Simulation summary

monoclinic potassium yttrium sulfate (KY(SO₄)₂) (C2) by GGA-PBEsol => net moment 0.00 μB/atom
trigonal Bi₁₁Sb (P3m1) by r2SCAN+D4 => net moment 0.00 μB/atom
orthorhombic BaNiSiO₄ (Pna2₁) by r2SCAN+U => net moment 0.00 μB/atom
matlockite-type calcium hydride chloride by r2SCAN+rVV10 => net moment 0.00 μB/atom
SrPd2AuAl2 (Cmmm) by r²SCAN => net moment 0.00 μB/atom
rhombohedral Ti₂PSe₂ (R3̄m) by r2SCAN+rVV10 => net moment 0.00 μB/atom
rhombohedral Sr₂AsI (R3̄m) by r²SCAN => net moment 0.00 μB/atom
rhombohedral TlSr₂TaO₆ (R3̄) by r2SCANh => net moment 0.00 μB/atom